MS-PBEl predicts that zirconium tin oxide (Zr₃SnO₈) (I4̄2m, No. 121) has a cell volume per atom of 12 Å3/atom.

DFT (PBEsol) predicts that TiSi₃C₄ (P3m1, No. 156) has a lowest ω_opt(Γ) (< 0 if imaginary) of 106.4 cm^-1, an average electronic part of the relative permittivity of 10.20 and an isotropically averaged refractive index n(λ → ∞) of 3.193.

r2SCAN meta-GGA gives rubidium iron selenide (RbFeSe₂) (I4̄m2, No. 119) (remark: not the ground state; doubtful: it relaxed to a cell whose proportions differ from the given one's by over 8%) a density of states N(E) averaged over approximately EF ± 0.2 eV of 0.374 states/eV per atom, a mean magnitude of the group velocity on the Fermi surface of 1.508 10⁵ m/s, a degree of spin polarisation around EF of -17.27 %, a Hill-averaged shear modulus GH of 16.14 GPa, a VRH-averaged elastic modulus E of 41.49 GPa and an elastic stiffness c11 of 56.60 GPa.

BEEF-vdW predicts that strontium calcium sulfide (SrCa₃S₄) (P4/mmm, No. 123) ([110] axis strained uniaxially by -1.5%) (remark: without LO-TO splitting) has a maximum zone-center phonon frequency (no LO-TO splitting) of 279 cm^-1.